Simulation summary

crystal; system; method; remark; result
amorphous In-Ga-Zn oxide (In:Ga:Zn = 1:1:2); "O atom (bonded to 1 In, 1 Ga and 1 Zn; 3.31 Å from the defect) at interstitial H (charge -1; as H on metal; nearest metals Zn at 1.7 Å, In at 1.9 Å, Zn at 3.2 Å, Ga at 3.3 Å and Ga at 3.3 Å)"; HSE06 on r2SCAN geometries; "such values missed their lab check; a learned potential made the glass; usually not the lowest form at this charge; the sign means little, as η is near 1"; oxygen-17 quadrupolar coupling C_Q 4.54 MHz
amorphous oxide of Ga and Zn in the atomic ratio 5:1; "O atom (bonded to 3 Ga; 2.98 Å from the defect) at an O vacancy holding one H (charge +1; as H on metal; the missing O was bonded to 3 Ga; nearest metals Ga at 1.8 Å, Ga at 2.2 Å, Ga at 2.4 Å, Ga at 3.3 Å and Ga at 3.5 Å)"; LAK on r2SCAN geometries; "such values missed their lab check; a learned potential made the glass"; oxygen-17 quadrupolar coupling C_Q 5.59 MHz
amorphous oxide of In and Ga in the atomic ratio 3:1; "O atom (bonded to 3 Ga; 3.07 Å from the defect) at an O vacancy holding two H (charge +2; as one H on metal and a hydroxyl; the missing O was bonded to 1 In and 2 Ga; nearest metals In at 1.8 Å, Ga at 1.8 Å, Ga at 2.7 Å, Ga at 2.9 Å and Ga at 3.5 Å)"; r²SCAN; "such values missed their lab check; a learned potential made the glass"; "oxygen-17 quadrupolar coupling C_Q 7.05 MHz; quadrupolar asymmetry 0.24"
amorphous In-Ga-Zn-O (In:Ga:Zn = 1:2:1); O atom (bonded to 1 In and 2 Ga at 1.85 to 2.23 Å) (the lower in coupling of 2 such), defect-free quenched configuration #1; LAK on r2SCAN geometries; "such values missed their lab check; a learned potential made the glass"; oxygen-17 quadrupolar coupling C_Q 4.20 MHz
amorphous In-Ga-Zn-O (In:Ga:Zn = 3:1:2); "O atom (bonded to 1 In and 2 Ga; 3.59 Å from the defect) at interstitial H (charge -1; as a hydroxyl; nearest metals Ga at 2.5 Å, In at 2.8 Å, Zn at 2.8 Å, Zn at 3.2 Å and Ga at 3.3 Å)"; HSE06 on r2SCAN geometries; "such values missed their lab check; a learned potential made the glass; it may ionize in a larger cell; metals trap two of the electrons, and in HSE06 such forms are almost never as stable as charge +1"; oxygen-17 quadrupolar coupling C_Q 4.19 MHz
amorphous In-Ga-Zn-O (In:Ga:Zn = 5:1:6); "O atom (bonded to 1 In, 1 Ga and 1 Zn; 3.48 Å from the defect) at interstitial H (charge +1; as a hydroxyl; nearest metals Zn at 2.5 Å, Zn at 2.6 Å, In at 2.7 Å, In at 3.0 Å and Zn at 3.3 Å)"; HSE06 on r2SCAN geometries; "such values missed their lab check; a learned potential made the glass"; oxygen-17 quadrupolar coupling C_Q 3.85 MHz
amorphous InGaZnO4; "O atom (bonded to 2 In, 1 Ga and 1 Zn; 2.71 Å from the defect) at an O vacancy holding one H (charge -1; as H on metal; the missing O was bonded to 1 In, 1 Ga and 1 Zn; nearest metals Zn at 2.0 Å, In at 2.1 Å, Ga at 2.2 Å, Ga at 2.6 Å and Ga at 2.9 Å)"; r²SCAN; "such values missed their lab check; a learned potential made the glass; it may ionize in a larger cell; metals trap two of the electrons, and in HSE06 such forms are almost never as stable as charge +1"; "oxygen-17 quadrupolar coupling C_Q -1.77 MHz; quadrupolar asymmetry 0.83"
amorphous Ga2O3; "O atom (bonded to 3 Ga; 3.72 Å from the defect) at interstitial H (charge -1; as H on metal; nearest metals Ga at 1.5 Å, Ga at 2.9 Å, Ga at 2.9 Å, Ga at 3.0 Å and Ga at 3.0 Å)"; r²SCAN; "such values missed their lab check; a learned potential made the glass; usually not the lowest form at this charge; includes a lasting rearrangement of the glass"; "oxygen-17 quadrupolar coupling C_Q 4.76 MHz; quadrupolar asymmetry 0.45"
amorphous In-Ga-Zn-O (In:Ga:Zn = 2:1:2); "O atom (bonded to 1 In and 3 Zn; 3.66 Å from the defect) at an O vacancy holding one H (charge +1; as H on metal; the missing O was bonded to 2 In and 2 Zn; nearest metals In at 2.1 Å, In at 2.3 Å, Zn at 2.5 Å, Zn at 3.1 Å and In at 3.7 Å)"; HSE06 on r2SCAN geometries; "such values missed their lab check; a learned potential made the glass; the sign means little, as η is near 1"; oxygen-17 quadrupolar coupling C_Q 2.23 MHz
amorphous In-Ga-Zn-O (In:Ga:Zn = 2:1:1); O atom (bonded to 3 In and 1 Zn at 2.04 to 2.25 Å), defect-free quenched configuration #3; HSE06 on r2SCAN geometries; "such values missed their lab check; a learned potential made the glass"; oxygen-17 quadrupolar coupling C_Q -4.20 MHz
amorphous In-Ga-Zn oxide (In:Ga:Zn = 2:2:1); O atom (bonded to 1 Ga and 2 Zn at 1.86 to 2.02 Å), defect-free, quenched sample 4; r²SCAN; "such values missed their lab check; a learned potential made the glass"; "oxygen-17 quadrupolar coupling C_Q 4.05 MHz; quadrupolar asymmetry 0.62"
amorphous In2O3; "O atom (bonded to 3 In; to 4 In without the defect; 1.65 Å from the defect) at an O vacancy (charge +2; the missing O was bonded to 4 In; nearest metals In at 1.9 Å, In at 2.3 Å, In at 2.6 Å, In at 2.8 Å and In at 3.0 Å)"; HSE06 on r2SCAN geometries; "such values missed their lab check; a learned potential made the glass"; oxygen-17 quadrupolar coupling C_Q 3.62 MHz
amorphous oxide of In and Ga in the atomic ratio 2:1; "O atom (bonded to 2 In and 1 Ga; 3.33 Å from the defect) (the higher in coupling of 2 such) at an O vacancy holding two H (charge +2; as one H on metal and a hydroxyl; the missing O was bonded to 3 In and 1 Ga; nearest metals In at 2.1 Å, Ga at 2.1 Å, In at 2.4 Å, In at 2.6 Å and In at 3.3 Å)"; LAK on r2SCAN geometries; "such values missed their lab check; a learned potential made the glass"; oxygen-17 quadrupolar coupling C_Q 5.04 MHz
amorphous In-Ga-Zn-O (In:Ga:Zn = 4:1:1); "O atom (bonded to 2 In and 2 Zn; to 2 In and 1 Zn without the defect; 3.14 Å from the defect) at interstitial H (charge -1; as a hydroxyl; nearest metals In at 2.6 Å, In at 2.6 Å, Zn at 2.7 Å, In at 2.8 Å and In at 2.8 Å)"; HSE06 on r2SCAN geometries; "such values missed their lab check; a learned potential made the glass; metals trap two of the electrons, and in HSE06 such forms are almost never as stable as charge +1"; oxygen-17 quadrupolar coupling C_Q 3.28 MHz
amorphous In-Ga-Zn oxide (In:Ga:Zn = 1:3:6); "O atom (bonded to 4 Zn; 2.98 Å from the defect) at an O vacancy (charge 0; the missing O was bonded to 1 In, 2 Ga and 1 Zn; nearest metals Ga at 1.7 Å, Ga at 1.7 Å, Zn at 1.8 Å, In at 2.7 Å and Ga at 3.2 Å)"; LAK on r2SCAN geometries; "such values missed their lab check; a learned potential made the glass"; oxygen-17 quadrupolar coupling C_Q 1.75 MHz
amorphous In-Ga-Zn-O (In:Ga:Zn = 2:1:3); "O atom (bonded to 1 In and 3 Zn; 3.40 Å from the defect) at interstitial H (charge -1; as a hydroxyl; nearest metals Zn at 2.5 Å, Zn at 2.5 Å, Zn at 2.6 Å, In at 2.7 Å and In at 2.7 Å)"; LAK on r2SCAN geometries; "such values missed their lab check; a learned potential made the glass; metals trap two of the electrons, and in HSE06 such forms are almost never as stable as charge +1; includes a lasting rearrangement of the glass; the sign means little, as η is near 1"; oxygen-17 quadrupolar coupling C_Q -2.72 MHz